Formula; Case; Theory; Remark; Result
amorphous In-Ga-O with In:Ga = 1:1; "Ga atom (bonded to 4 O; 3.57 Å from the defect) at an O vacancy (charge 0; the missing O was bonded to 1 In and 2 Ga; nearest metals Ga at 1.5 Å, In at 1.6 Å, Ga at 2.6 Å, Ga at 3.3 Å and In at 3.4 Å)"; HSE06 on r2SCAN geometries; "such values missed their lab check; a learned potential made the glass"; ⁷¹Ga quadrupolar coupling constant C_Q -21.1 MHz
amorphous In-Ga-Zn oxide (In:Ga:Zn = 1:4:1); "Ga atom (bonded to 5 O; 3.32 Å from the defect) at interstitial H (charge -1; as a hydroxyl; nearest metals Ga at 2.4 Å, Zn at 2.5 Å, Ga at 2.8 Å, In at 2.8 Å and Zn at 3.0 Å)"; HSE06 on r2SCAN geometries; "such values missed their lab check; a learned potential made the glass; metals trap two of the electrons, and in HSE06 such forms are almost never as stable as charge +1"; ⁷¹Ga quadrupolar coupling constant C_Q -12.7 MHz
amorphous InGaZnO_x (In/Ga/Zn molar ratio 2/3/1); "Ga atom (bonded to 4 O and 1 H; to 5 O without the defect; 1.85 Å from the defect) at interstitial H (charge -1; as H on metal; nearest metals In at 1.8 Å, Ga at 1.9 Å, In at 2.5 Å, Zn at 2.6 Å and In at 3.2 Å)"; HSE06 on r2SCAN geometries; "such values missed their lab check; a learned potential made the glass; usually not the lowest form at this charge"; ⁷¹Ga quadrupolar coupling constant C_Q 28.3 MHz
amorphous In-Ga-O with In:Ga = 1:2; Ga atom (bonded to 5 O at 1.85 to 2.05 Å), pristine, quenched model 6; LAK on r2SCAN geometries; "such values missed their lab check; a learned potential made the glass"; ⁷¹Ga quadrupolar coupling constant C_Q 13.3 MHz
amorphous In-Ga-O with In:Ga = 1:5; Ga atom (bonded to 4 O at 1.83 to 1.89 Å), pristine, quenched model 6; r2SCAN with semicore states; "such values missed their lab check; a learned potential made the glass"; ⁷¹Ga quadrupolar coupling constant C_Q -17.6 MHz
amorphous Ga-Zn-O with Ga:Zn = 2:1; "Ga atom (with a share of the trapped electrons; neighbours O at 1.88, 1.91 and 2.04 Å; nearest metal Zn at 2.37 Å; 5.64 Å from the defect) at interstitial H (charge -1; as a hydroxyl; nearest metals Ga at 2.4 Å, Ga at 2.4 Å, Ga at 2.6 Å, Ga at 2.9 Å and Ga at 3.0 Å)"; HSE06 on r2SCAN geometries; "such values missed their lab check; a learned potential made the glass; metals trap two of the electrons; includes a lasting rearrangement of the glass"; "⁷¹Ga quadrupolar coupling constant C_Q -30.3 MHz; quadrupolar asymmetry parameter η_Q 0.67"
amorphous Ga-Zn-O with Ga:Zn = 5:1; "Ga atom (bonded to 4 O and 1 H; to 4 O without the defect; 1.73 Å from the defect) at interstitial H (charge -1; as H on metal; nearest metals Zn at 1.7 Å, Ga at 1.7 Å, Ga at 2.6 Å, Ga at 2.6 Å and Ga at 3.3 Å)"; HSE06 on r2SCAN geometries; "such values missed their lab check; a learned potential made the glass; usually not the lowest form at this charge"; ⁷¹Ga quadrupolar coupling constant C_Q 22.8 MHz
Ga₂O₃ in the amorphous phase; "Ga atom (bonded to 5 O; to 4 O without the defect; 3.69 Å from the defect) at an O vacancy (charge +2; the missing O was bonded to 3 Ga; nearest metals Ga at 2.0 Å, Ga at 2.2 Å, Ga at 2.6 Å, Ga at 3.1 Å and Ga at 3.4 Å)"; HSE06 on r2SCAN geometries; "such values missed their lab check; a learned potential made the glass"; ⁷¹Ga quadrupolar coupling constant C_Q 11.6 MHz